Simulation summary

When Ta3AlC2 MAX phase (+1% [0001] uniaxial strain) is calculated with PET-OMAD-S (machine-learned potential), the energy relative to the unstrained structure is 1.019 meV/atom and the axial stress under uniaxial loading (tensile positive) is 2.587 GPa.

We ran HSE06+D3(BJ) on Hf2H4SeS3 [Cm, no. 8] and found that its calculated E_g is 1.59 eV.

We ran HSE06 on Cd2Si2PAs3 [C2, no. 5] and found that its ΔH_f is -0.22 eV per atom.

When CsKPdC2 [P3m1, no. 156] is calculated with PBEsol, the mean atomic volume is 26.2 Å^3/atom.

When CsRbMg2As2 [P4mm] is calculated with PBEsol, the lowest zone-center optical phonon frequency (negative if imaginary) is 63.35 cm⁻¹.

We ran EAM (force field) on ZrPd3Au2 [Cmmm, no. 65] and found that its G_VRH is 26.72 GPa, its E_Hill is 75.51 GPa, its Poisson's ratio (Voigt–Reuss–Hill average) is 0.413, its longitudinal sound speed in the polycrystalline material is 3.725 km s⁻¹, its v_t (polycrystal) is 1.434 km s⁻¹ and its Debye temperature Θ_D from the average sound velocity is 187.8 K.

When CdB2ZrS3O3 [P1, no. 1] is calculated with HSE06, the lowest zone-center optical phonon frequency (negative if imaginary) is 63.00 cm⁻¹.

We ran r²SCAN on discandium trisulfide [R-3, no. 148] and found that its mean atomic volume is 21.7 Å^3/atom.

When GeSi6C [P3m1, no. 156] (biaxially strained by +0.5% in the (0001) plane) is calculated with r2SCAN+rVV10, the calculated E_g is 0.00 eV.

When Al5As3Sb2 [I-4m2] is calculated with PBEsol, the ΔH_f is -0.28 eV per atom.

When Ca2SnGeAs4 [I-4] is calculated with HSE06, the ΔH_f is -0.57 eV per atom.

When Mg2CdZnO4 [I-42m, no. 121] (biaxially strained by +2.4% in the (001) plane) is calculated with r²SCAN (remark: without LO-TO splitting), the top zone-centre optical mode is 521 cm⁻¹.

When Pb2SnSTe2 [P3m1, no. 156] (under 6 GPa) is calculated with r²SCAN, the mean atomic volume is 28.0 Å^3/atom.

When Mg2ZnCo2O5 [Imm2, no. 44] is calculated with r2SCAN+rVV10, the net magnetic moment μ is 0.60 μ_B/atom.

When Na2AsPS4 [P1, no. 1] is calculated with PBEsol, the v_t (polycrystal) is 1.855 km s⁻¹ and the Debye temperature Θ_D from the average sound velocity is 218.0 K.

When CaCoOS [Cmc21, no. 36] is calculated with r2SCAN+rVV10, the net magnetic moment μ is 0.00 μ_B/atom.

We ran PBEsol on LaInSe2 [Pmn21, no. 31] and found that its conduction-band effective mass is 0.49 m0.

We ran PBEsol on Bi2Se3 [R-3c] and found that its G_VRH is 9.48 GPa, its E_Hill is 26.70 GPa, its elastic stiffness constant C11 is 60.75 GPa, its elastic stiffness constant C12 is 45.53 GPa and its elastic stiffness constant C13 is 42.58 GPa. In the lab, Bi2Se3 (rhombohedral, R-3m) shows a Young's modulus of 58.6 GPa (298 K, 360 nm polycrystalline (001)-oriented film on sapphire, nanoindentation).

When magnesium orthostannate [C2/m, no. 12] is calculated with LDA, the calculated minimum direct band gap is 2.645 eV.

We ran HSE06 on HfZrMoAu [F-43m] and found that its electronic DOS in a window of about ±0.2 eV centered on the Fermi energy is 0.689 states/eV per atom, its ⟨v_F⟩ is 4.644 10⁵ m/s, its G_VRH is 58.99 GPa, its E_Hill is 157.9 GPa, its elastic stiffness constant C11 is 228.1 GPa and its elastic stiffness constant C12 is 130.1 GPa.

We ran PBEsol on GaAlAsSb [R3m, no. 160] and found that its mean atomic volume is 25.8 Å^3/atom.

When Ca2SiGeO6 [Fm-3m, no. 225] is calculated with r²SCAN, the ΔH_f is -2.75 eV per atom.

We ran r²SCAN on Hf3VN4 [Pmmm, no. 47] and found that its ΔH_f is -1.75 eV per atom.

When PdGa2 [Fm-3m] is calculated with LDA, the elastic stiffness constant C44 is 25.64 GPa, the Poisson's ratio (Voigt–Reuss–Hill average) is 0.422, the longitudinal sound speed in the polycrystalline material is 4.208 km s⁻¹, the v_t (polycrystal) is 1.542 km s⁻¹ and the Debye temperature Θ_D from the average sound velocity is 204.3 K.